crystal  space group  case  method  remark  electron affinity [eV]
Cd2Zn3S4Se  Imm2  (100) surface, 7.9 Å film  HISS  -  3.5
ordered Cd0.2Hg0.2Zn0.6Se (100) surface  Imm2  thickness t = 6.2 Å  r²SCAN  -  3.9
orthorhombic silver indium selenide (100) surface  -  thickness t = 7.3 Å  optB88-vdW  -  4.7
TaAsO5  -  thin (100)-oriented layer, roughly 10 angstroms thick, using the ordered phase's crystallographic axes, outermost oxygen atoms replaced by selenium  sX-LDA  -  4.9
ordered Ga0.2Al0.8P0.8As0.2 (010) surface  Cm  thickness t = 7.8 Å  GGA-PBEsol  -  4.4
YAuO (100) surface  P4/nmm  thickness t = 5.7 Å  HISS+SOC  -  3.0
Ag2GeSTe2 (100) surface  Cmc2_1  thickness t = 6.5 Å  HSE  -  4.0
InAt3  C2/m  sheet, 2 layers  LDA  -  4.8
LiVTiSe4 (010) surface  Cm  thickness t = 3.5 Å  HISS  doubtful: this k-mesh is coarse for a metal  4.4
GaAlNAs  Pmn21  (100) surface, 8.7 Å film  HISS  -  3.5
ordered HfS0.2Se1.8  Cm  ultrathin sheet, layer count 2  HSEsol  -  5.0
CaCdPH (11-20) surface  P6_3mc  thickness t = 8.4 Å  HSE  -  2.4
BaGaAlTe4  -  (100) film, about 8 Å thick (on the ordered crystal's own axes), with S for the outermost Te  PBEsol+D3  -  3.2
SrHOBr  P63mc  (11-20) surface, 8.3 Å film  r²SCAN+D3(BJ)  -  1.4
ordered In0.5Ga0.5O (11-20) surface  R-3m  thickness t = 6.0 Å  GGA-PBEsol  -  4.5
ordered GaP0.5As0.5  -  thin (010)-oriented layer, t_film ≈ 14 Å, surface ∥ parent {11-20}_hex  OFR2  -  4.2